DFT results

With r2SCAN, we obtain for Sb<sub>2</sub>Te<sub>5</sub> (C2/m, #12) a non-SOC r2SCAN band gap of 0.43 eV. With r2SCAN, we obtain for K2ZnSbH (P21/m) a non-SOC r2SCAN band gap of 2.04 eV. With r2SCAN, we obtain for C20H20N6O8Zn (P-1) a non-SOC r2SCAN band gap of 2.85 eV. With r2SCAN, we obtain for cubic Mg1 O6 Ra2 U1 (Fm-3m, cubic) a non-SOC r2SCAN band gap of 2.23 eV.